{"formula": "CaCu₂As₂", "sg": "#67", "xc": "HSE12", "density of states within about 0.4 eV of the Fermi energy [states/eV per atom]": 0.194}
{"formula": "SrFeRhAs2", "sg": "I-4m2", "case": "neutral As-on-Fe antisite, 25-atom cell", "xc": "MS-B86bl", "density of states within about 0.4 eV of the Fermi energy [states/eV per atom]": 0.522}
{"formula": "MgSc₂Pd₃", "sg": "#123", "xc": "OFR2", "density of states within about 0.4 eV of the Fermi energy [states/eV per atom]": 0.541}
{"formula": "Ta₂Mo₂SSe₆I", "sg": "#6", "case": "dopants on nearby sites", "xc": "MS0", "remark": "doubtful: the average over energy may be far from the value at the Fermi level itself, and can even change the other way", "density of states within about 0.4 eV of the Fermi energy [states/eV per atom]": 0.358}
{"formula": "Nb₃Te₄", "sg": "#176", "xc": "DFT-LDA", "density of states within about 0.4 eV of the Fermi energy [states/eV per atom]": 0.487}
{"formula": "Rh₂ZnIn₅", "sg": "#84", "case": "neutral antisite Zn on the In sublattice (Zn(In)) (2-fold site), 32-atom supercell", "xc": "GGA-PBEsol", "density of states within about 0.4 eV of the Fermi energy [states/eV per atom]": 0.327}
{"formula": "CuNi₃O₄", "sg": "#69", "xc": "r2SCAN-L", "density of states within about 0.4 eV of the Fermi energy [states/eV per atom]": 0.467}
{"formula": "YFe₄As₂", "sg": "#136", "xc": "r²SCAN", "density of states within about 0.4 eV of the Fermi energy [states/eV per atom]": 0.479, "spin polarization ratio near the Fermi energy [%]": -55.93, "maximum local spin moment [Bohr magnetons]": 2.807}